At the r2SCAN+rVV10 level, a shorted FeCAP made of (111)-oriented Pca21 ZrO<sub>2</sub> and Ru(0001) electrodes (6 cation planes thick, hcp Ru strained to fit the film, abrupt single-domain model, polarization counted from cubic fluorite, with 1/2 O added for each outermost cation at its top interface, polarized away from the top interface, planes counted from the interface that the polarization points away from) (remark: not checked against measurements) shows a Bader charge averaged over the cations in cation plane 1 of 2.65 e, a Bader charge averaged over the cations in cation plane 2 of 2.69 e, a Bader charge averaged over the cations in cation plane 3 of 2.68 e, a Bader charge averaged over the cations in cation plane 4 of 2.68 e, a Bader charge averaged over the cations in cation plane 5 of 2.68 e and a Bader charge averaged over the cations in cation plane 6 of 2.53 e.